Calculated properties

compound  space group  system  functional  remark  substitution energy [eV]
orthorhombic calcium chloride  Pnnm, No. 58  selenium substitutional on chlorine, substitution level 1/16  PBE+D3(BJ)  doubtful: it includes the strain energy of another functional's geometry  3.15
Sn₂S₃Se  Imm2, No. 44  arsenic substitutional on selenium, substitution level 1/4  revPBE  doubtful: it includes the strain energy of another functional's geometry  1.46
Ga₄Ru₃  P1̄, No. 2  aluminum substitutional on gallium (6-fold site), 1-in-20 doping, with -0.5% equibiaxial strain parallel to (100)  MACE-MPA-0 (machine-learned potential)  -  -0.21
cubic strontium titanate  Pm3̄m, No. 221  rubidium substitutional on strontium, substitution level 1/8  PET-OMat-S (machine-learned potential)  -  4.33
W₂NbHfC₃  R3m, No. 160  molybdenum substitutional on niobium, substitution level 1/4  DFT-LDA  doubtful: it includes the strain energy of another functional's geometry  0.57
Y2Pt2BiSb  R3m  Pb substituting for Sb, 1 in 4  GGA-PBEsol  doubtful: it includes the strain energy of another functional's geometry  1.06
WMoSeTe3  P3m1  Cl substituting for Se, 1 in 4  optB88-vdW  doubtful: it includes the strain energy of another functional's geometry  0.39
Mg₄H₇F  Amm2, No. 38  silver substitutional on magnesium (site 1 of 3), substitution level 1/8  r²SCAN  doubtful: it includes the strain energy of another functional's geometry  3.94
Ga₇As₄Sb₃  R3, No. 146  sulfur substitutional on arsenic (site 2 of 2), substitution level 1/8  MACE-MPA-0 (machine-learned potential)  -  -0.10
lithium iron nitride (Li₃FeN₂)  C2/c, No. 15  silver substitutional on lithium (next to 2 Fe, 4 Li and 4 N), substitution level 1/12  r²SCAN  doubtful: it includes the strain energy of another functional's geometry  3.07
niobium phosphide (NbP)  I4₁md, No. 109  tungsten substitutional on niobium, substitution level 1/18  WC  doubtful: it includes the strain energy of another functional's geometry  1.02
CdHgBr4  P-4m2  Ag substituting for Cd, under +2% of biaxial strain in the (001) plane, 1 in 4  r²SCAN  doubtful: it includes the strain energy of another functional's geometry  2.79
ScCd3  P63/mmc  W substituting for Sc, 1 in 6  GGA-PBEsol  -  3.55
SnPb₃SeTe₃  P4/mmm, No. 123  bismuth substitutional on lead (next to 1 Se and 5 Te), substitution level 1/12  GGA-PBEsol  doubtful: it includes the strain energy of another functional's geometry  0.58
gold(I) bromide (AuBr)  P4₂/ncm, No. 138  selenium substitutional on bromine, 1-in-16 doping, with +1.2% equibiaxial strain parallel to (001)  PBE+D3(BJ)  -  1.07
In₃ScO₆  R3, No. 146  cadmium substitutional on scandium, substitution level 1/4  GGA-PBEsol  -  7.89
Pt₂ZrSe₆  P3̄m1, No. 164  iodine substitutional on selenium (site 2 of 3), substitution level 1/24  r2SCAN+D3(BJ)  doubtful: the reference from which the result counts may be unsound  0.71
CdI2-type MgBr2  P-3m1  Se substituting for Br, under -0.5% of biaxial strain in the (0001) plane, 1 in 18  r2SCAN+D3(BJ)  doubtful: it includes the strain energy of another functional's geometry  2.80
TaNb₂TiC₄  P2/m, No. 10  scandium substitutional on tantalum, substitution level 1/4  r²SCAN  -  -0.46
Sn3GeO8  Immm  Ta substituting for Sn (site 2 of 2), 1 in 6  GGA-PBEsol  doubtful: it includes the strain energy of another functional's geometry  -3.09
MoW  C2/m, No. 12  vanadium substitutional on tungsten (next to 4 Mo and 4 W), substitution level 1/12  GGA-PBEsol  -  -0.45
Cd₄Te₃Se  P4̄3m, No. 215  iodine substitutional on selenium, substitution level 1/4  MACE-MPA-0 (machine-learned potential)  -  0.39
Si2CGe  P3m1  B substituting for C (site 1 of 2), 1 in 8  LAK  doubtful: it includes the strain energy of another functional's geometry  -1.20
NiCo₂Si₆  P3̄m1, No. 164  germanium substitutional on silicon (next to 4 Co), substitution level 1/24  r²SCAN  -  0.77